zircon-type scandium phosphate, Mn on the Sc site, optimal growth conditions for forming the defect by r²SCAN with HSE06 band edges → E_f(q = +1, EF = E_VBM) 0.33 eV, E_f(q = 0, EF = E_VBM) 1.40 eV
Pb2ZrTiO6 [R3m], interstitial W, in the growth that favours it most by r²SCAN with HSE06 band edges (remark: further charges may be stable) → E_f(q = +6, EF = E_VBM) -7.51 eV, E_f(q = +5, EF = E_VBM) -5.05 eV, E_f(q = +4, EF = E_VBM) -2.97 eV, E_f(q = +3, EF = E_VBM) -0.49 eV, E_f(q = +2, EF = E_VBM) 2.25 eV, E_f(q = +1, EF = E_VBM) 5.15 eV
AgZnAlF₆ [P3̄1c], Si on the Al site, optimal growth conditions for forming the defect by r²SCAN with HSE06 band edges → E_f(q = +1, EF = E_VBM) -0.93 eV, E_f(q = -1, EF = E_VBM) 6.81 eV
LuNbO4 [P2/c], Co on Nb's site, in the growth that favours it most by r²SCAN with HSE06 band edges (remark: further charges may be stable) → E_f(q = +1, EF = E_VBM) 1.36 eV, E_f(q = 0, EF = E_VBM) 2.44 eV, E_f(q = -1, EF = E_VBM) 4.20 eV, E_f(q = -2, EF = E_VBM) 6.59 eV, E_f(q = -3, EF = E_VBM) 10.10 eV
rhombohedral barium titanate, Ti self-interstitial, optimal growth conditions for forming the defect by r²SCAN with HSE06 band edges (remark: further charges may be stable) → E_f(q = +2, EF = E_VBM) -2.31 eV
NaCl-type barium oxide, La on the Ba site, optimal growth conditions for forming the defect by r²SCAN with HSE06 band edges (remark: further charges may be stable) → E_f(q = +1, EF = E_VBM) -3.21 eV, E_f(q = 0, EF = E_VBM) 0.11 eV
M'-LuTaO4 [P2/c], interstitial Ta, in the growth that favours it most by r²SCAN with HSE06 band edges → E_f(q = +1, EF = E_VBM) 0.43 eV
hexagonal lithium phosphide [P6₃/mmc], P self-interstitial, optimal growth conditions for forming the defect by r²SCAN with HSE06 band edges (remark: further charges may be stable) → E_f(q = +2, EF = E_VBM) 1.06 eV
indium titanate [Pnma], Nb on the Ti site, optimal growth conditions for forming the defect by r²SCAN with HSE06 band edges (remark: further charges may be stable) → E_f(q = +1, EF = E_VBM) -3.10 eV, E_f(q = 0, EF = E_VBM) 0.58 eV
sodium orthogermanate [P1̄], Al on the Ge site, optimal growth conditions for forming the defect by r²SCAN with HSE06 band edges (remark: further charges may be stable) → E_f(q = +1, EF = E_VBM) 0.43 eV, E_f(q = 0, EF = E_VBM) 0.33 eV, E_f(q = -1, EF = E_VBM) 2.92 eV
barium magnesium niobate [P3̄m1], F on the O site, most favourable growth environment for this defect, position 6i, (x, y, z) = (0.17, 0.83, 0.67) by r²SCAN with HSE06 band edges (remark: further charges may be stable) → E_f(q = 0, EF = E_VBM) 0.54 eV
alpha-bismuth tantalate, Cr on the Ta site, optimal growth conditions for forming the defect by r²SCAN with HSE06 band edges → E_f(q = +1, EF = E_VBM) -0.17 eV
SbO₂F [Cc], vanadium on the Sb site, reservoirs: phases into which the host would decompose by r²SCAN with HSE06 band edges → E_f(q = 0, EF = E_VBM) 0.25 eV
antifluorite sodium selenide, As on the Se site, optimal growth conditions for forming the defect by r²SCAN+rVV10 with HSE06 band edges → E_f(q = +3, EF = E_VBM) 0.87 eV, E_f(q = +2, EF = E_VBM) 0.46 eV
Mg₃Nb₂O₈ [Cmce], Nb self-interstitial, optimal growth conditions for forming the defect by r²SCAN with HSE06 band edges → E_f(q = +5, EF = E_VBM) -14.78 eV, E_f(q = +4, EF = E_VBM) -12.34 eV, E_f(q = +2, EF = E_VBM) -4.45 eV, E_f(q = +1, EF = E_VBM) -0.45 eV, E_f(q = -1, EF = E_VBM) 9.62 eV, E_f(q = -2, EF = E_VBM) 15.18 eV
GaAlSb2 [P-4m2], Sb on Ga's site, in the growth that favours it most by r²SCAN+rVV10 with HSE06 band edges → E_f(q = +2, EF = E_VBM) 0.53 eV, E_f(q = +1, EF = E_VBM) 0.77 eV, E_f(q = -2, EF = E_VBM) 4.33 eV
SrCa4O5 [C2/m], N on O's site, site 2c at 0 0 0.5, in the growth that favours it most by r²SCAN with HSE06 band edges → E_f(q = +2, EF = E_VBM) -0.41 eV
La2NBr2F [Ibam], Br on N's site, in the growth that favours it most by r²SCAN with HSE06 band edges (remark: further charges may be stable) → E_f(q = +2, EF = E_VBM) -3.65 eV
Ba4TiN4 [P-1], Nb on Ti's site, in equilibrium with the phases into which the crystal would decompose by r²SCAN with HSE06 band edges (remark: further charges may be stable) → E_f(q = +1, EF = E_VBM) -1.19 eV, E_f(q = 0, EF = E_VBM) 0.47 eV
Mg₃WO₆ [R3̄], W-site vacancy, Wyckoff site 3b, x = 0, y = 0, z = 0.5, growth conditions minimizing the defect formation energy by r²SCAN with HSE06 band edges → E_f(q = -4, EF = E_VBM) 19.55 eV, E_f(q = -5, EF = E_VBM) 22.93 eV
perovskite KMgF3 [Pm-3m], O on F's site, in the growth that favours it most by r²SCAN with HSE06 band edges → E_f(q = +1, EF = E_VBM) -0.01 eV
cadmium telluride, I on the Te site, optimal growth conditions for forming the defect by r²SCAN+rVV10 with HSE06 band edges (remark: further charges may be stable) → E_f(q = -1, EF = E_VBM) 3.21 eV
Cu₂HgSiTe₂Se₂ [C2], Mn on the Cu site, optimal growth conditions for forming the defect by r²SCAN+rVV10 with HSE06 band edges (remark: further charges may be stable) → E_f(q = +1, EF = E_VBM) 0.23 eV
hexagonal perovskite Ba₃MgSb₂O₉, La on the Ba site, Wyckoff site 2b, x = 0, y = 0, z = 0.25, growth conditions minimizing the defect formation energy by r²SCAN with HSE06 band edges → E_f(q = +1, EF = E_VBM) -2.02 eV, E_f(q = -1, EF = E_VBM) 6.50 eV